First-principles data

We ran optB86b-vdW on a 5-layer stack of WS2 in AbA BcB CaC BcB CaC stacking (registry given bottom first, anions in caps) (remark: not checked against measurements) and found that its spacing between the facing atomic planes of layers 1 and 2 (from the bottom) is 3.067 Å, its spacing between the facing atomic planes of layers 2 and 3 (from the bottom) is 3.065 Å, its spacing between the facing atomic planes of layers 3 and 4 (from the bottom) is 3.066 Å and its spacing between the facing atomic planes of layers 4 and 5 (from the bottom) is 3.068 Å. When gaseous PtOBr (name: bromooxoplatinum) is calculated with B2GP-PLYP-D3(BJ)//ωB97X-D3(BJ) (remark: not checked against measurements), the anion vertical detachment energy is 3.98 eV. When a single Cl-for-O substitution in amorphous-phase InGaZnO₄ (at an O site originally bonded to In at 2.06 Å, Zn at 2.16 Å, In at 2.21 Å, In at 2.24 Å, Fermi level at the conduction band minimum, against ½Cl2 and ½O2) is calculated with hybrid DFT (HSE06) (remark: a learned potential made the glass; not checked against measurements; one site in one model; the ion has left its site, so it's more like an interstitial near a neutral vacancy; includes a lasting rearrangement of the glass), the formation energy (charge -1) is 2.65 eV. We ran ωB97M-V/SMD//B3LYP-D4 on the aqueous reaction H3PO4 + GeF3(OSiH3) → P(O)(OH)2(OGeF3) + SiH3(OH) (undissociated molecules at 1 mol/L in pure water, no explicit solvent) (remark: checked against only a few measurements) and found that its Gibbs energy of reaction at 25 °C is 19.2 kJ/mol and its electronic energy of reaction is 16.3 kJ/mol. We ran rev-vdW-DF2 on the band of the antisymmetric N-C stretch of CH3 bonded to N (mixed with the rock of CH3 bonded to N; bend of OH bonded to Si; the lower in wavenumber of 2 such; one mode per cell) at the reacting site before the step O-Hf(C5H5)(NMe2)2* → O-HfH(C5H5)(NMe2)* + MeN=CH2 (earlier: HfCp(NMe2)3 binds at O-H and loses NMe2 as HNMe2) on OH-terminated α-cristobalite SiO₂(101) with 4.9 single Si-OH groups per nm² (1.6 nm² supercell) (remark: not checked against measurements) and found that its infrared intensity (per cell, field normal to the surface) is 0.7 km/mol. When an O vacancy with added S near the interface of amorphous HfO2 on amorphous In3GaZn2O8 (0.5 Å into the amorphous In3GaZn2O8 from interface 1) is calculated with hybrid DFT (HSE06) (remark: one site in one model; the glass itself may hold the carrier; includes a wider rearrangement of the stack; this method missed its lab check), the transition level above valence band of amorphous In3GaZn2O8 (+4/0) is 1.39 eV. When the gas-phase oxidative addition Rh(CH2CHCH2)(CO)2 + H2O → RhH(CH2CHCH2)(OH)(CO)2 is calculated with r²SCAN-D4//ωB97X-D3(BJ) (remark: the same calculation in ωB97M-V missed its lab check on transition metals' reaction enthalpies; a species has a lower, rearranged form), the reaction enthalpy at 298 K is 79.4 kJ/mol. When LuNiGa (Pnma) (r2SCAN structure, axes b < a < c) is calculated with r²SCAN + Boltzmann transport with a constant relaxation time (remark: this method missed its lab check on Hall coefficients for a constant mean free path; so anisotropic that a polycrystal's value can lie far from the mean), the ordinary weak-field Hall coefficient at 295 K (negative if electron-like) (field along a) is -0.215 ×10⁻¹⁰ m³/C, the ordinary weak-field Hall coefficient at 295 K (negative if electron-like) (field along b) is -3.99 ×10⁻¹⁰ m³/C, the ordinary weak-field Hall coefficient at 295 K (negative if electron-like) (field along c) is -0.337 ×10⁻¹⁰ m³/C and the ordinary weak-field Hall coefficient at 295 K (negative if electron-like) (averaged over directions) is -1.51 ×10⁻¹⁰ m³/C. We ran PBEsol on HSE06 geometries on interstitial C in zinc-blende SiGe (F-43m) (an ordered alloy, charge -1, spin 1/2, about Cs symmetry, nucleus: Ge with 4 Si at 2.37 to 2.40 Å, 3.72 Å from the atom with the most spin, mean of 2 alike) and found that its net spin on the atom (in its Voronoi cell) is 0.025 electrons. When an In atom (bonded to 5 O at 2.07 to 2.27 Å) in amorphous multicomponent oxide with In, Ga and Zn cations in a mole ratio of 10:1:1 (defect-free, melt-quenched sample 3) is calculated with DFT (r2SCAN) (remark: such values missed their lab check, which had only other elements; a learned potential made the glass; the sign means little, as η is near 1), the quadrupole coupling C_Q of ¹¹⁵In is -282 MHz and the field-gradient asymmetry η is 0.96. We ran ωB97X-D3(BJ) on the transition state of the gas-phase reaction MoOCl4 + Si(NH2)(OSiH3)3 → MoO(NHSi(OSiH3)3)Cl3 + HCl (singlet path; second reactant: a molecular model of an amino group on oxide; surface modeled: silicon oxynitride) and found that its H-Cl distance (forming bond) is 1.43 Å and its H-Cl Mayer bond order (forming bond) is 0.69. We ran ωB97M-V//ωB97X-D3(BJ) on the gas-phase ion-pair formation e⁻ + SiCl2(NMe3) → SiCl(NMe3)⁺ + Cl⁻ + e⁻ (remark: not checked against measurements) and found that its thermochemical threshold energy at 0 K is 6.65 eV.